| compound | symmetry | system | theory | remark | result |
|---|---|---|---|---|---|
| (110)-oriented Cu4BaP2 surface | C2/m, no. 12 | 7.6 Å film | DFT (LDA) | doubtful: this method may have relaxed the cell to another structure than the given one | E_surf 1.3 J m⁻² |
| CaCuAl | I4/mmm | neutral Al interstitial, 30-atom cell, from the pure elements | DFT-r2SCAN | - | E_form 0.9 eV |
| BaV2O6 | C2/m | - | PBEsol+DMFT | - | max. long-lived d moment (PM state) 0.000 Bohr magnetons; largest unscreened (instantaneous) d-shell local moment 1.467 Bohr magnetons |
| AgTeO3 | C2/m, no. 12 | - | HSE06+D3(BJ) | - | calculated energy gap 0.0 eV |
| BaRh4Sn6 | I-42m | - | DFT-PBEsol | - | elastic stiffness constant C33 222.6 GPa; elastic stiffness constant C44 59.84 GPa; VRH Poisson's ratio 0.283; longitudinal sound speed in the polycrystalline material 4.582 km s⁻¹; vt (polycrystal) 2.519 km s⁻¹; elastic-constant Debye temperature TD 300.3 K |
| NiPt2Fe | I-4m2, no. 119 | - | r2SCAN+rVV10 | - | magnetic moment 1.2 Bohr magnetons per atom |
| InCsBr3 | P-1, no. 2 | sulfur on the bromine site (S_Br) (site 1 of 3), 1 in 18 | vdW-DF-cx | - | calculated widest gap in the density of states around EF 1.264 eV; calculated energy gap between occupied and unoccupied states 0.461 eV |
| In3Ir2 | P-3m1, no. 164 | - | MACE-MPA-0 (machine-learned potential) | without LO-TO splitting | highest Γ-point phonon frequency 168 cm-1 |